Calculated properties

r2SCAN+rVV10 gives Immm Sr2PdO3(001) on P42/mnm TiO2(110) a work of interfacial separation of 0.621 J/m^2, a minimum distance across the interface d_min of 2.65 angstrom and an interface dipole barrier of -2.09 eV. r2SCAN+rVV10 predicts that a tetragonal AgInSe₂(110)/monoclinic Ga₄GeO₈(001) junction has a work of interfacial separation of 0.890 J/m^2, a minimum distance across the interface d_min of 2.14 angstrom and an interface dipole barrier of -0.623 eV. r2SCAN+rVV10 gives a hexagonal Si₃N₄(101̄0)/trigonal SrMg₂Sb₂(101̄1) junction a work of interfacial separation of 1.81 J/m^2, a minimum distance across the interface d_min of 2.02 angstrom and an interface dipole barrier of 1.29 eV. r2SCAN+rVV10 predicts that a cubic BaZrO₃(100)/tetragonal Rb₂HgO₂(001) junction has a work of interfacial separation of 1.73 J/m^2, a minimum distance across the interface d_min of 2.26 angstrom and an interface dipole barrier of 3.71 eV. r2SCAN+rVV10 predicts that I4/mmm Ca4As2O(101) on R-3m RbHoS2(11-20), fit 2 has a work of interfacial separation of 0.845 J/m^2, a minimum distance across the interface d_min of 2.71 angstrom and an interface dipole barrier of -0.240 eV. r2SCAN+rVV10 gives a cubic Ir₂P(111)/cubic Cu(111) junction, fit 3 a work of interfacial separation of 3.25 J/m^2, a minimum distance across the interface d_min of 2.40 angstrom and a contact potential of 0.0600 eV. r2SCAN+rVV10 gives a hexagonal Tl(0001)/orthorhombic MoP₂(111) junction, fit 4 a work of interfacial separation of 1.28 J/m^2, a minimum distance across the interface d_min of 2.74 angstrom and a contact potential of -1.17 eV. r2SCAN+rVV10 predicts that Pt₃Sn(111) on monoclinic tungsten trioxide-structured WO₃(001) (remark: this method failed a lab check: a work of adhesion's change between two substrates) has a work of separation (WoS) of 0.570 J/m^2, a Wad (capped at 2γ_metal) of 0.566 J/m^2 and an angle of contact of 132 degrees. r2SCAN+rVV10 gives an orthorhombic SiS₂(100)/rhombohedral RhF₃(011̄2) junction a work of interfacial separation of 0.573 J/m^2, a minimum distance across the interface d_min of 2.39 angstrom and an interface dipole barrier of -1.73 eV. r2SCAN+rVV10 gives a cubic Ir(111)/tetragonal Ir₃Si(101) junction a work of interfacial separation of 5.12 J/m^2, a minimum distance across the interface d_min of 2.58 angstrom and a contact potential of 0.481 eV. r2SCAN+rVV10 predicts that a tetragonal LaCuOS(001)/monoclinic Gd₃BiO₃(100) junction, fit 2 has a work of interfacial separation of 1.31 J/m^2, a minimum distance across the interface d_min of 1.97 angstrom and an interface dipole barrier of -0.193 eV. r2SCAN+rVV10 predicts that a cubic Ta(110)/tetragonal BiOBr(001) junction (remark: this method failed a lab check: work of separation) has a work of interfacial separation of 0.605 J/m^2. r2SCAN+rVV10 predicts that a cubic MgAl₂O₄(111)/orthorhombic ScAlN₂(100) [wurtzite (11-20)] junction has a work of interfacial separation of 2.79 J/m^2, a minimum distance across the interface d_min of 1.76 angstrom and an interface dipole barrier of -1.60 eV. r2SCAN+rVV10 gives an orthorhombic Bi₂O₂S(021)/orthorhombic GeSe(100) junction a work of interfacial separation of 0.511 J/m^2, a minimum distance across the interface d_min of 1.94 angstrom and an interface dipole barrier of -0.918 eV. r2SCAN+rVV10 predicts that a cubic NbN(100)/cubic Rb₂O(110) junction, fit 4 (remark: this method failed a lab check: work of separation) has a work of interfacial separation of 1.04 J/m^2. r2SCAN+rVV10 predicts that a tetragonal TaO₂(110)/cubic VTc(111) junction has a work of interfacial separation of 2.77 J/m^2, a minimum distance across the interface d_min of 1.97 angstrom and a contact potential of 0.253 eV. r2SCAN+rVV10 gives a cubic Na(110)/cubic LaMg(110) junction, fit 3 a work of interfacial separation of 0.840 J/m^2, a minimum distance across the interface d_min of 3.24 angstrom and a contact potential of -0.451 eV. r2SCAN+rVV10 predicts that CuZn(110) on Ti-ended Ti3SiC2(0001) (312 MAX structure) has a work of separation (WoS) of 3.92 J/m^2, a Wad (capped at 2γ_metal) of 3.23 J/m^2, an angle of contact of 0 degrees and a vertical distance across the interface of 2.23 angstrom. r2SCAN+rVV10 gives a monoclinic Ni₃Sn₄(100)/cubic Fe₃Si(100) junction, fit 3 a work of interfacial separation of 2.91 J/m^2, a minimum distance across the interface d_min of 2.39 angstrom and a contact potential of 0.137 eV. r2SCAN+rVV10 predicts that a tetragonal RuIn₃(101)/cubic Ge(110) junction has a work of interfacial separation of 2.09 J/m^2, a minimum distance across the interface d_min of 2.51 angstrom and an interface dipole barrier of -0.271 eV. r2SCAN+rVV10 gives a cubic Mg₂Si(111)/tetragonal BaO₂(001) junction a work of interfacial separation of 1.33 J/m^2, a minimum distance across the interface d_min of 1.76 angstrom and an interface dipole barrier of 1.04 eV. r2SCAN+rVV10 predicts that P63/mmc Be(0001) on P31c Si3N4(10-10) (remark: this method failed a lab check: work of separation) has a work of interfacial separation of 2.01 J/m^2. r2SCAN+rVV10 gives a cubic PbF₂(110)/tetragonal AgGaSe₂(101) junction a work of interfacial separation of 0.542 J/m^2, a minimum distance across the interface d_min of 1.86 angstrom and an interface dipole barrier of -1.63 eV. r2SCAN+rVV10 predicts that a hexagonal ZnO(0001)A/hexagonal InGaO₃(0001) junction has a work of interfacial separation of 1.79 J/m^2, a minimum distance across the interface d_min of 1.80 angstrom and an interface dipole barrier of -0.118 eV. r2SCAN+rVV10 predicts that I4/mmm Ba2HfS4(001) on C2/c BiVO4(010) has a work of interfacial separation of 0.984 J/m^2, a minimum distance across the interface d_min of 2.71 angstrom and an interface dipole barrier of -1.72 eV. r2SCAN+rVV10 predicts that a rhombohedral ZnTiO₃(0001)/hexagonal BaAgP(0001) junction has a work of interfacial separation of 1.02 J/m^2, a minimum distance across the interface d_min of 2.36 angstrom and an interface dipole barrier of 1.68 eV. r2SCAN+rVV10 gives Pmc21 ScAlN2(010) [wurtzite (10-10)] on Pnnm In4Se3(010), fit 2 a work of interfacial separation of 0.737 J/m^2, a minimum distance across the interface d_min of 2.17 angstrom and an interface dipole barrier of -1.58 eV. r2SCAN+rVV10 predicts that a cubic ScAuSn(100)/cubic PbS(100) junction has a work of interfacial separation of 0.794 J/m^2, a minimum distance across the interface d_min of 2.44 angstrom and an interface dipole barrier of 0.450 eV. r2SCAN+rVV10 predicts that a tetragonal In(101)/orthorhombic TiGe₂(010) junction has a work of interfacial separation of 1.42 J/m^2, a minimum distance across the interface d_min of 2.74 angstrom and a contact potential of -0.672 eV. r2SCAN+rVV10 predicts that I41/a ZrGeO4(001) on Pmc21 ScAlN2(010) [wurtzite (10-10)], fit 2 has a work of interfacial separation of 2.11 J/m^2, a minimum distance across the interface d_min of 1.84 angstrom and an interface dipole barrier of 2.08 eV. r2SCAN+rVV10 gives a tetragonal BaTe₂(100)/trigonal BaMg₂Bi₂(101̄1) junction a work of interfacial separation of 0.526 J/m^2, a minimum distance across the interface d_min of 2.80 angstrom and an interface dipole barrier of 0.348 eV. r2SCAN+rVV10 gives Fm-3m Au(110) on Cmc21 Si2N2O(110), fit 3 (remark: this method failed a lab check: work of separation) a work of interfacial separation of 1.30 J/m^2.